{"formula": "Mo(110)-(2×1)-O (θ = 1/2, 3-fold hollow sites)", "case": "surface Mo atom (bonded to 2 O and 10 Mo, and to Cl of the adsorbate; 1.1 Å below the adsorbate-free surface's top heavy atom) beside reacted SiCl4 (split into Cl3Si (on O) and Cl (on Mo)), 0.89 nm⁻² coverage", "xc": "r2SCAN+rVV10", "remark": "other products may be lower", "min. Mo-O bond distance [angstrom]": 2.04, "longest Mo–O bond [angstrom]": 2.27, "Mo-Mo bond length (min) [angstrom]": 2.68, "d_max(Mo–Mo) [angstrom]": 3.18, "d(Mo–Cl_ads) [angstrom]": 2.55}